Computed values

Task: estimate the ωB97M-V//r2SCAN+rVV10 result for the reaction GaH(g) → GaH* (adsorption of a growth species) on hydrogen-covered AlN(0001) (H on three top atoms in four, 1.00 nm² cell) (remark: not checked against measurements).
Answer: energy of adsorption (negative when energetically favourable) -2.61 eV

Q: What does r2SCAN+rVV10 give for the reaction As4(g) → As4* (adsorption of a growth species) on clean InAs(111)B(2×2) slab (1.92 nm² cell) (remark: not checked against measurements)?
A: The energy of adsorption (negative when energetically favourable) is -0.55 eV.